Simulation summary

Compound, System, Functional, Remark, log10(k_Eyring/s⁻¹) per bond at 80 °C with 1 mol/L etchant, log10(k_Eyring/s⁻¹) per bond at 160 °C with 1 mol/L etchant
acid-hydrolytic rupture of the Si–N linkage of SiF₃-N(SiH₃)₂ (a molecular model of silicon nitride) by H₃O⁺ in aqueous media, "3 extra explicit H2O, [etchant] = 1 M, associative pathway", ωB97M-V/C-PCM//B3LYP-D4, this method missed its lab check; the change with temperature is unreliable; ωB97M-V's Si-N barriers are far below those from measured etch rates, -1.9, -1.4